DFT results

According to DFT (r2SCAN), MgGaSn4 (P21/c, no. 14) has a ρ × λ (worst axis) of 19.7 ×10⁻¹⁶ Ω m². According to DFT (r2SCAN), Zr5Sn (P-62m, no. 189) has a ρ × λ (worst axis) of 25.9 ×10⁻¹⁶ Ω m². According to DFT (r2SCAN), Y2RuCuC (P4/mmm, no. 123) has a ρ × λ (worst axis) of 20.6 ×10⁻¹⁶ Ω m². At the DFT (r2SCAN) level, La3ScP5 (P63/mcm, no. 193) shows a ρ × λ (worst axis) of 50.6 ×10⁻¹⁶ Ω m². According to DFT (r2SCAN), LaNi2Zn9 (I41/amd, no. 141) has a ρ × λ (worst axis) of 18.7 ×10⁻¹⁶ Ω m². At the DFT (r2SCAN) level, MgAg6Au5 (C2/m, no. 12) shows a ρ × λ (worst axis) of 12.7 ×10⁻¹⁶ Ω m². According to DFT (r2SCAN), Ag5Au6Sn (Immm, no. 71) has a ρ × λ (worst axis) of 12.4 ×10⁻¹⁶ Ω m². According to r²SCAN+rVV10, Hg2SnI2 (Cmmm) has a ρ × λ (worst axis) of 620 ×10⁻¹⁶ Ω m².